{"compound": "GaN(0001), with OH on three in four of the top Ga atoms and H2O on the rest", "system": "C atom (in C2H5Zn; bonded to 3 H and C) of the adsorbed product of the step O-H* + ZnEt2 → O-ZnEt* + C2H6, coverage 0.95 per nm²", "method": "r2SCAN ΔSCF on r2SCAN+rVV10 geometries", "remark": "its lab check passed, but had no case like this; the slab has an unscreened polarization field; the surface is metastable, as it has a lower form; the slab's own field lowers the top's lines by roughly 0.2 eV against the substrate's; the product may have lower forms", "C 1s BE (vs. E_vac of the adsorbate-free surface, one-point calibration to experiment) [eV]": 289.08}
{"compound": "α-cristobalite SiO2(101) with 4.9 single silanols per nm²", "system": "C atom (in C2H6AlO; bonded to 3 H and O) of the adsorbed product of the step O-AlMe2* + N2O → O-AlMe(OMe)* + N2 (earlier: AlMe3 monomer binds at O-H and loses Me as CH4), coverage 0.61 per nm²", "method": "PBEsol ΔSCF on r2SCAN+rVV10 geometries", "remark": "its lab check passed, but had no case like this; the product may have lower forms", "C 1s BE (vs. E_vac of the adsorbate-free surface, one-point calibration to experiment) [eV]": 291.79}
{"compound": "Si(100)-(2×1), with one OH and one H on each dimer, and every OH on the same side of the row", "system": "C atom (in C16H41HfN4; bonded to 3 H and C; one of 8 alike) of reacted Hf(NEt2)4 (turned into C16H41HfN4 (with H from the slab, on O)), coverage 0.42 per nm²", "method": "HSE06 ΔSCF on r2SCAN+rVV10 geometries", "remark": "its lab check passed, but had no case like this; the surface is metastable, as it has a lower form; other products may be lower", "C 1s BE (vs. E_vac of the adsorbate-free surface, one-point calibration to experiment) [eV]": 289.58}
{"compound": "clean (100)-oriented TiN surface", "system": "C atom (bonded to 3 H and B, and to Ti of the surface; one of 2 alike) of intact adsorbed BMe3, adsorption density 0.86 nm⁻²", "method": "r2SCAN ΔSCF on r2SCAN+rVV10 geometries", "remark": "its lab check passed, but had no case like this; the hole is probably overscreened in this small cell", "C 1s BE (vs. EF, one-point calibration to experiment) [eV]": 284.66}
{"compound": "bare Cu(100)", "system": "C atom (in C2H6Al; bonded to 3 H and Al, and to Cu of the surface) of the adsorbed product of the step AlMe3 → AlMe2* + Me*, coverage 0.99 per nm²", "method": "PBEsol ΔSCF on r2SCAN+rVV10 geometries", "remark": "its lab check passed, but had no case like this; the product may have lower forms", "C 1s BE (vs. EF, one-point calibration to experiment) [eV]": 283.43}
{"compound": "bare (10-10) β-Si3N4", "system": "C atom (bonded to 2 H, C and O) of intact adsorbed EtOH, adsorption density 0.76 nm⁻²", "method": "HSE06 ΔSCF on r2SCAN+rVV10 geometries", "remark": "its lab check passed, but had no case like this; a bond of the surface opens; less sure, as electrons probably drifted into a level that the hole pulls down", "C 1s BE (vs. E_vac of the adsorbate-free surface, one-point calibration to experiment) [eV]": 294.10}
{"compound": "clean (10-10)-oriented AlN surface", "system": "C atom (in C9H17HfN2; bonded to 3 H and N; 2.5 Å above the adsorbate-free surface's top heavy atom; one of 2 alike) of reacted HfCp(NMe2)3 (split into C9H17HfN2 (on Al and N) and C2H6N (on Al)), adsorption density 0.59 nm⁻²", "method": "PBEsol ΔSCF on r2SCAN+rVV10 geometries", "remark": "its lab check passed, but had no case like this; other products may be lower", "C 1s BE (vs. E_vac of the adsorbate-free surface, one-point calibration to experiment) [eV]": 290.63}
{"compound": "clean (0001)-oriented α-Al2O3 surface", "system": "C atom (bonded to 3 H and B, and to Al of the surface) of intact adsorbed BMe3, adsorption density 0.73 nm⁻²", "method": "r2SCAN ΔSCF on r2SCAN+rVV10 geometries", "remark": "its lab check passed, but had no case like this", "C 1s BE (vs. E_vac of the adsorbate-free surface, one-point calibration to experiment) [eV]": 289.72}
{"compound": "fluorinated (111) face of bixbyite-structured Y2O3 carrying 3.1 bridging fluorine atoms per square nanometer", "system": "C atom (in C2H5S; bonded to 2 H, C and S) of reacted EtSH (split into C2H5S (on Y) and H (on O)), adsorption density 0.52 nm⁻²", "method": "PBEsol ΔSCF on r2SCAN+rVV10 geometries", "remark": "its lab check passed, but had no case like this; other products may be lower", "C 1s BE (vs. E_vac of the adsorbate-free surface, one-point calibration to experiment) [eV]": 290.01}
{"compound": "hydroxylated bixbyite In2O3(111), with 3.4 bridging OH per nm²", "system": "C atom (in CH4GaO; bonded to 3 H and Ga) of the adsorbed product of the step O-GaMe2* + H2O → O-GaMe(OH)* + CH4 (earlier: GaMe3 binds at O-H and loses Me as CH4), coverage 0.56 per nm²", "method": "HSE06 ΔSCF on r2SCAN+rVV10 geometries", "remark": "its lab check passed, but had no case like this; the product may have lower forms", "C 1s BE (vs. E_vac of the adsorbate-free surface, one-point calibration to experiment) [eV]": 288.44}
{"compound": "clean (111)-oriented Cu2O surface", "system": "C atom (in C6H16NSi; bonded to 3 H and C; one of 4 alike) of reacted SiH3(NiPr2) (split into C6H16NSi (on Cu and O) and H (on Cu)), adsorption density 0.81 nm⁻²", "method": "PBEsol ΔSCF on r2SCAN+rVV10 geometries", "remark": "its lab check passed, but had no case like this; another termination may be more stable; the surface is metastable, as it has a lower form; includes a rearrangement of the slab; other products may be lower", "C 1s BE (vs. E_vac of the adsorbate-free surface, one-point calibration to experiment) [eV]": 290.03}
{"compound": "clean Mo(110) surface", "system": "C atom (bonded to H and 2 C, and to 3 Mo of the surface) of intact adsorbed Ru(EtCp)2, adsorption density 0.89 nm⁻²", "method": "RPBE ΔSCF on r2SCAN+rVV10 geometries", "remark": "its lab check passed, but had no case like this; partly dissociated, with a bond stretched by over 18%", "C 1s BE (vs. EF, one-point calibration to experiment) [eV]": 284.51}
{"compound": "hydroxylated (-111) surface of monoclinic ZrO2 with 4.5 bridging OH groups per nm²", "system": "C atom (bonded to 3 H and Hf) of intact adsorbed Hf(MeCp)2Me(OMe), adsorption density 0.75 nm⁻²", "method": "r2SCAN ΔSCF on r2SCAN+rVV10 geometries", "remark": "its lab check passed, but had no case like this", "C 1s BE (vs. E_vac of the adsorbate-free surface, one-point calibration to experiment) [eV]": 287.64}
{"compound": "hydroxylated wurtzite ZnO(10-10) with 3.0 terminal OH, 3.0 bridging OH and 3.0 H2O per nm²", "system": "C atom (in C8H24N4Ta; bonded to 3 H and N; one of 8 alike) of the adsorbed product of the step O-H* + Ta(NMe2)5 → O-Ta(NMe2)4* + HNMe2, adsorption density 0.75 nm⁻²", "method": "PBEsol ΔSCF on r2SCAN+rVV10 geometries", "remark": "its lab check passed, but had no case like this; the product may have lower forms", "C 1s BE (vs. E_vac of the adsorbate-free surface, one-point calibration to experiment) [eV]": 289.72}
{"compound": "(2×1)-reconstructed Ge(100) surface with one Ge–OH and one Ge–H per dimer, all Ge–OH on the same side of the row", "system": "C atom (in C5H2F6O2; bonded to 3 F and C; one of 2 alike) of reacted hexafluoroacetylacetone (enol) (turned into C5H3F6O3 (with OH from the slab, on Ge)), adsorption density 0.78 nm⁻²", "method": "r2SCAN ΔSCF on r2SCAN+rVV10 geometries", "remark": "its lab check passed, but had no case like this; other products may be lower", "C 1s BE (vs. E_vac of the adsorbate-free surface, one-point calibration to experiment) [eV]": 296.69}
{"compound": "(000-1)-oriented 4H-SiC with all top-layer C atoms capped 1:1 by H", "system": "surface C atom (bonded to 3 Si, and to O of the adsorbate; level with the adsorbate-free surface's top heavy atom) beside reacted O2 (turned into HO2 (with H from the slab, on C)), adsorption density 1.02 nm⁻²", "method": "PBEsol ΔSCF on r2SCAN+rVV10 geometries", "remark": "other products may be lower", "C 1s BE (vs. E_vac of the adsorbate-free surface, one-point calibration to experiment) [eV]": 287.93, "carbon 1s core-electron binding energy shift (ΔCEBE) from the same level in the substrate [eV]": 1.79}